DFT results

We ran r²SCAN on an O atom (bonded to 1 Ga and 2 Zn; 2.82 Å from the defect) at an O vacancy holding two H (charge 0; as two H on metals; the missing O was bonded to 2 Ga and 1 Zn; nearest metals Ga at 1.8 Å, Zn at 2.0 Å, Zn at 3.0 Å, Zn at 3.1 Å and Ga at 3.2 Å) in amorphous Ga-Zn oxide (Ga:Zn = 1:1) (remark: not checked against measurements; a learned potential made the glass; includes a lasting rearrangement of the glass; with the core hole its sign may differ) and found that its initial-state ΔBE(O 1s) vs. the O mean in the defect-free film is -0.49 eV and its initial-state oxygen 1s core-electron binding energy minus that of the same atom without the defect is 0.00 eV.
We ran r²SCAN on an O atom (neighbours In at 2.09 Å (which has 5 O), In at 2.16 Å (6 O), In at 2.21 Å (5 O); 2.58 Å from the defect) at interstitial H (charge -1; as H on metal; nearest metals In at 1.7 Å, In at 2.0 Å, In at 3.0 Å, In at 3.3 Å and In at 3.4 Å) in In-Ga-O in the amorphous phase (In:Ga at. ratio 3:1) (remark: not checked against measurements; a learned potential made the glass; usually not the lowest form at this charge; without the cell's charged background, about 0.2 eV higher per unit of positive charge; with the core hole its sign may differ) and found that its initial-state ΔBE(O 1s) vs. the O mean in the defect-free film is -0.02 eV and its initial-state oxygen 1s core-electron binding energy minus that of the same atom without the defect is -0.46 eV.
When an O atom (bonded to 1 Ga and 3 Zn; 2.81 Å from the defect) at interstitial H (charge +1; as a hydroxyl; nearest metals Ga at 2.4 Å, Zn at 2.6 Å, Zn at 2.7 Å, In at 2.7 Å and Ga at 3.0 Å) in amorphous indium gallium zinc oxide with an atomic ratio of In:Ga:Zn = 2:1:3 is calculated with r²SCAN (remark: not checked against measurements; a learned potential made the glass; without the cell's charged background, about 0.2 eV higher per unit of positive charge; with the core hole its sign may differ), the initial-state ΔBE(O 1s) vs. the O mean in the defect-free film is 0.40 eV and the initial-state oxygen 1s core-electron binding energy minus that of the same atom without the defect is 0.26 eV.
We ran r²SCAN on an O atom (bonded to 3 Ga; 3.83 Å from the defect) at interstitial H (charge -1; as H on metal; nearest metals Zn at 1.6 Å, Zn at 1.7 Å, Zn at 2.8 Å, Ga at 3.0 Å and Zn at 3.1 Å) in amorphous Ga-Zn oxide (Ga:Zn = 2:1) (remark: not checked against measurements; a learned potential made the glass; usually not the lowest form at this charge; without the cell's charged background, about 0.2 eV higher per unit of positive charge; with the core hole its sign may differ) and found that its initial-state ΔBE(O 1s) vs. the O mean in the defect-free film is 0.43 eV and its initial-state oxygen 1s core-electron binding energy minus that of the same atom without the defect is -0.04 eV.
When an O atom (bonded to 3 In and 1 Ga; to 2 In and 1 Ga without the defect; 3.63 Å from the defect) at an O vacancy with one H 3.6 Å away (charge -1; as H on metal; the missing O was bonded to 2 In and 1 Ga; the metals nearest to the vacant site are Zn at 1.5 Å, In at 1.9 Å, Zn at 2.1 Å, Zn at 2.6 Å and Ga at 3.0 Å) in a-InGaZnO₄ model prepared by cooling at 270 K/ps is calculated with r²SCAN (remark: not checked against measurements; a learned potential made the glass; metals trap two of the electrons, and in HSE06 such forms are almost never as stable as charge +1; includes a lasting rearrangement of the glass; without the cell's charged background, about 0.2 eV higher per unit of positive charge; with the core hole its sign may differ), the initial-state ΔBE(O 1s) vs. the O mean in the defect-free film is 0.31 eV and the initial-state oxygen 1s core-electron binding energy minus that of the same atom without the defect is 0.16 eV.
We ran r²SCAN on an O atom (bonded to 3 Ga; 2.68 Å from the defect) (the higher in shift of 2 such) at an O vacancy holding two H (charge 0; as two H on metals; the missing O was bonded to 3 Ga; nearest metals Ga at 1.9 Å, Ga at 2.0 Å, Ga at 2.1 Å, Ga at 3.7 Å and Ga at 3.9 Å) in In-Ga-O in the amorphous phase (In:Ga at. ratio 1:5) (remark: not checked against measurements; a learned potential made the glass; with the core hole its sign may differ) and found that its initial-state ΔBE(O 1s) vs. the O mean in the defect-free film is 0.15 eV and its initial-state oxygen 1s core-electron binding energy minus that of the same atom without the defect is 0.21 eV.
We ran r²SCAN on an O atom (bonded to 2 In and 2 Ga; 3.05 Å from the defect) at interstitial H (charge -1; as a hydroxyl; nearest metals Ga at 2.4 Å, Ga at 2.5 Å, In at 2.6 Å, Ga at 2.8 Å and In at 3.2 Å) in amorphous indium gallium zinc oxide with an atomic ratio of In:Ga:Zn = 2:3:1 (remark: not checked against measurements; a learned potential made the glass; the structure isn't a minimum in HSE06; metals trap two of the electrons, and in HSE06 such forms are almost never as stable as charge +1; without the cell's charged background, about 0.2 eV higher per unit of positive charge; with the core hole its sign may differ) and found that its initial-state ΔBE(O 1s) vs. the O mean in the defect-free film is 0.16 eV and its initial-state oxygen 1s core-electron binding energy minus that of the same atom without the defect is -0.14 eV.
We ran r²SCAN on an O atom (of a hydroxyl; neighbours In at 2.21 Å (which has 5 O), In at 2.25 Å (6 O), In at 2.45 Å (6 O); H at 0.975 Å; 0.98 Å from the defect) at interstitial H (charge +1; as a hydroxyl; nearest metals In at 2.6 Å, In at 2.6 Å, In at 2.6 Å, In at 2.7 Å and Zn at 2.8 Å) in In-Zn-O in the amorphous phase (In:Zn at. ratio 2:1) (remark: not checked against measurements; a learned potential made the glass; includes a lasting rearrangement of the glass; without the cell's charged background, about 0.2 eV higher per unit of positive charge; with the core hole its sign may differ) and found that its initial-state ΔBE(O 1s) vs. the O mean in the defect-free film is 1.09 eV and its initial-state oxygen 1s core-electron binding energy minus that of the same atom without the defect is 1.29 eV.
When an O atom (bonded to 2 In, 1 Ga and 1 Zn; 3.93 Å from the defect) at interstitial H (charge -1; as a hydroxyl; nearest metals Ga at 2.4 Å, Ga at 2.5 Å, In at 2.6 Å, In at 2.9 Å and Ga at 3.3 Å) in amorphous indium gallium zinc oxide with an atomic ratio of In:Ga:Zn = 3:2:1 is calculated with r²SCAN (remark: not checked against measurements; a learned potential made the glass; metals trap two of the electrons, and in HSE06 such forms are almost never as stable as charge +1; without the cell's charged background, about 0.2 eV higher per unit of positive charge; with the core hole its sign may differ), the initial-state ΔBE(O 1s) vs. the O mean in the defect-free film is 0.16 eV and the initial-state oxygen 1s core-electron binding energy minus that of the same atom without the defect is 0.19 eV.
We ran r²SCAN on an O atom (bonded to 1 In and 3 Zn; 3.37 Å from the defect) at an O vacancy (charge +2; the missing O was bonded to 1 In and 2 Zn; nearest metals Zn at 2.2 Å, In at 2.2 Å, Zn at 2.2 Å, Zn at 2.5 Å and Zn at 2.8 Å) in In-Zn-O in the amorphous phase (In:Zn at. ratio 1:3) (remark: not checked against measurements; a learned potential made the glass; without the cell's charged background, about 0.2 eV higher per unit of positive charge; with the core hole its sign may differ) and found that its initial-state ΔBE(O 1s) vs. the O mean in the defect-free film is 0.04 eV and its initial-state oxygen 1s core-electron binding energy minus that of the same atom without the defect is 0.09 eV.
We ran r²SCAN on an O atom (bonded to 4 Zn; 3.77 Å from the defect) at interstitial H (charge -1; as a hydroxyl; nearest metals Zn at 2.4 Å, Ga at 2.4 Å, Zn at 2.5 Å, Zn at 2.7 Å and Zn at 2.7 Å) in Ga-Zn-O in the amorphous phase (Ga:Zn at. ratio 1:5) (remark: not checked against measurements; a learned potential made the glass; metals trap two of the electrons, and in HSE06 such forms are almost never as stable as charge +1; includes a lasting rearrangement of the glass; without the cell's charged background, about 0.2 eV higher per unit of positive charge; with the core hole its sign may differ) and found that its initial-state ΔBE(O 1s) vs. the O mean in the defect-free film is -0.15 eV and its initial-state oxygen 1s core-electron binding energy minus that of the same atom without the defect is 0.09 eV.
We ran r²SCAN on an O atom (bonded to 1 In and 2 Zn; 3.27 Å from the defect) at an O vacancy holding one H (charge -1; as H on metal; the missing O was bonded to 1 In and 2 Zn; nearest metals Zn at 1.7 Å, Zn at 1.9 Å, In at 2.1 Å, Zn at 3.3 Å and Zn at 3.5 Å) in In-Zn-O in the amorphous phase (In:Zn at. ratio 1:1) (remark: not checked against measurements; a learned potential made the glass; it may ionize in a larger cell; metals trap two of the electrons, and in HSE06 such forms are almost never as stable as charge +1; without the cell's charged background, about 0.2 eV higher per unit of positive charge; with the core hole its sign may differ) and found that its initial-state ΔBE(O 1s) vs. the O mean in the defect-free film is -0.34 eV and its initial-state oxygen 1s core-electron binding energy minus that of the same atom without the defect is 0.06 eV.